[GGA-PBEsol] orthorhombic Sn5BiSb4 (Fmmm, no. 69), Si substituting for Sn (next to 1 Bi and 5 Sb), 1 of 15 replaced: electronic density of states near the Fermi level (within about 0.4 eV) = 0.502 states/eV per atom
[r²SCAN] tetragonal Ca2Ru3CoB4 (P-4m2, no. 115), Pd substituting for Ru (site 3 of 3), 1 of 12 replaced: electronic density of states near the Fermi level (within about 0.4 eV) = 0.393 states/eV per atom